Calculated properties

Q: What does LDA give for intermetallic MgScCu2Ga2(11-20) [P-3m1] (4.2 Å film) (remark: doubtful: it includes the strain energy of another functional's geometry)?
A: The γ_surf is 1.5 J/m2.

Q: What does MEAM (force field) give for intermetallic CoPt3(1 1 0) [Pmmm] (4.4 Å film)?
A: The γ_surf is 1.8 J/m2.

Q: What does r²SCAN+SOC give for intermetallic Mg3PdZn(0 0 1) [C2/m] (11.3 Å film) (remark: doubtful: it includes the strain energy of another functional's geometry)?
A: The γ_surf is 1.1 J/m2.

Task: estimate the PBEsol result for a (0 1 0) slab of rubidium gallium phosphide RbGaP [C2/m] (9.9 Å film).
Answer: γ_surf 0.4 J/m2